First-principles data

Task: estimate the GGA-PBEsol result for Nb₃VO₁₀ (P1) (remark: doubtful: it relaxed to a cell whose proportions differ from the given one's by over 8%).
Answer: energy of mixing from Nb2O5 and V2O5 in the C2/m structure 18.65 meV/atom